Task: estimate the DD-PBE0 on HSE06 geometries result for the Ta_Hf-Sr_Hf complex in m-hafnia (charge 0, spin 1/2, about C1 symmetry, nucleus: Hf with 7 O at 2.03 to 2.27 Å, 3.89 Å from the atom with the most spin).
Answer: local spin population from Voronoi analysis 0.006 electrons

Task: estimate the r²SCAN on HSE06 geometries result for the F_O-F_O complex in rutile titanium dioxide in P42/mnm, no. 136 (charge +1, spin 1/2, about C1 symmetry, nucleus: O with 3 Ti at 1.86 to 2.04 Å, 2.04 Å from the atom with the most spin) (remark: this charge is never the stable one).
Answer: local spin population from Voronoi analysis 0.010 electrons

Q: What does DD-PBE0 on HSE06 geometries give for vanadium at the silicon position in beta-silicon nitride (charge -2, spin 3/2, about Cs symmetry, nucleus: Si with 4 N at 1.66 to 1.75 Å, 3.18 Å from the atom with the most spin, mean of 2 alike)?
A: The local spin population from Voronoi analysis is 0.010 electrons.

Q: What does r²SCAN on HSE06 geometries give for the V_Si-P_Si complex in tetragonal hafnium silicate (HfSiO4) in I41/amd, no. 141 (charge 0, spin 1/2, about C1 symmetry, nucleus: P with 4 O at 1.54 to 1.55 Å, part of the defect, 4.4 Å from the atom with the most spin)?
A: The local spin population from Voronoi analysis is 0.000 electrons.

Task: estimate the DD-PBE0 on HSE06 geometries result for the Mg_Ga-Fe_Ga complex in wurtzite gallium nitride (charge 0, spin 2, about Cs symmetry, nucleus: Ga with 4 N at 1.91 to 1.98 Å, 3.21 Å from the atom with the most spin, mean of 2 alike).
Answer: local spin population from Voronoi analysis 0.009 electrons

Q: What does HSE06 hybrid DFT give for Nb_Si in 4H-silicon carbide (4H polytype, charge -1, spin 1, on the quasi-cubic site of Si, about C3v symmetry, nucleus: Si with 4 C at 1.84 to 1.92 Å, 2.9 Å from the atom with the most spin, mean of 3 alike)?
A: The local spin population from Voronoi analysis is 0.036 electrons, the PAW-sphere s spin population of the atom is 0.005 electrons and the atomic d spin population ρd (PAW sphere) is 0.009 electrons.

Q: What does HSE06 hybrid DFT give for the V_O-Zn_Sn complex in rutile tin dioxide (charge +1, spin 1/2, about Cs symmetry, nucleus: Sn with 5 O at 1.95 to 2.04 Å, 3.93 Å from the atom with the most spin)?
A: The local spin population from Voronoi analysis is 0.000 electrons.

Task: estimate the DD-PBE0 on HSE06 geometries result for the V_Ga-N_P complex in zincblende gallium phosphide (charge -2, spin 1/2, about C1 symmetry, nucleus: Ga with 4 P at 2.37 to 2.41 Å, 5.58 Å from the atom with the most spin).
Answer: local spin population from Voronoi analysis 0.028 electrons